Calculated properties

ZrTiN2 (space group R-3m)
functional: optB88-vdW
density of electronic states g(E) within roughly 0.4 eV on either side of the Fermi level: 0.361 states/eV per atom

Mo1 Se1 Te1 (space group P2_1/m)
functional: LDA
density of electronic states g(E) within roughly 0.4 eV on either side of the Fermi level: 0.363 states/eV per atom

TaSiC2 (space group P3m1), In substituting for Ta (site 2 of 4), 25% In
functional: LDA
density of electronic states g(E) within roughly 0.4 eV on either side of the Fermi level: 0.255 states/eV per atom

BaPtP (space group P213), Se substituting for P, 1 in 8
functional: GGA-PBE
density of electronic states g(E) within roughly 0.4 eV on either side of the Fermi level: 0.414 states/eV per atom

Cu8SbAs3 (space group Amm2), P substituting for As (site 1 of 2), 1 in 6
functional: r²SCAN
density of electronic states g(E) within roughly 0.4 eV on either side of the Fermi level: 0.307 states/eV per atom

post-perovskite calcium iridate
functional: LAK
density of electronic states g(E) within roughly 0.4 eV on either side of the Fermi level: 0.236 states/eV per atom
electron spin polarization in an energy window around EF: -73.49 %
largest on-site spin moment: 0.657 μB

ThCr2Si2-type LaPd2As2
functional: GGA-PBE
density of electronic states g(E) within roughly 0.4 eV on either side of the Fermi level: 0.369 states/eV per atom

VReB4 (space group P-6m2)
functional: GGA-PBE
density of electronic states g(E) within roughly 0.4 eV on either side of the Fermi level: 0.299 states/eV per atom